Calculated properties

(011)-oriented Ga$_2$SnO$_4$ surface (Ama2) / r2SCAN (remark: may be polar) / surface formation energy: 1.1 J m⁻²
(111)-oriented Ti$_2$TaGe$_2$ surface (P4/mbm) / r2SCAN / surface formation energy: 2.1 J m⁻²
(103)-oriented tetragonal zirconium oxide surface / r2SCAN+rVV10 / surface formation energy: 1.6 J m⁻² [lab value: ZrO2 (tetragonal, P42/nmc): mean surface energy 0.9 J/m² (powder, nanostructure, surface enthalpy, nanocrystalline, area from XRD crystallite size, oxide melt solution calorimetry)]
bismuth scandium oxide (BiScO$_3$) (R3c), (10$\bar{1}$0) surface plane / r2SCAN+rVV10 / surface formation energy: 1.2 J m⁻²
magnesium thioindate (MgIn$_2$S$_4$) (Imma), (011) surface plane / r2SCAN (remark: may be polar) / surface formation energy: 1.0 J m⁻²
(131)-oriented Hf$_6$Zr$_3$O surface (Cmc2$_1$) / r2SCAN / surface formation energy: 2.1 J m⁻²
beta-Sn (I41/amd), (001) surface / r2SCAN / surface formation energy: 0.5 J m⁻² [lab value: Sn (I41/amd): mean surface energy 0.685 J/m² (in Sn vapour, wire stretching)]
Ca2GeS4 (Pnma), (121) surface / r2SCAN / surface formation energy: 0.6 J m⁻²
(100)-oriented gamma-germanium(IV) nitride surface (Fd$\bar{3}$m), alt. termination / r2SCAN / surface formation energy: 2.1 J m⁻²
(21$\bar{3}$1)-oriented Ta$_7$Ru$_6$B$_8$ surface (P6/m) / r2SCAN / surface formation energy: 3.1 J m⁻²
(101)-oriented BaCaGe surface (Pnma) / r2SCAN / surface formation energy: 0.6 J m⁻²
(010)-oriented Os$_2$Ir surface (Cmcm) / r2SCAN / surface formation energy: 3.0 J m⁻²
(101)-oriented Tl$_2$Mg$_3$Cl$_8$ surface (C2/m) / r2SCAN+rVV10 / surface formation energy: 0.3 J m⁻²
(11$\bar{2}$3)-oriented CdSnBiAs surface (R3m) / RPBE / surface formation energy: 0.1 J m⁻²
Er2Au (Pnma), (010) surface / r2SCAN / surface formation energy: 1.3 J m⁻²
(01$\bar{1}$)-oriented ordered Zr$_{0.125}$Ti$_{0.875}$O$_2$ surface (P1) / r2SCAN / surface formation energy: 1.1 J m⁻²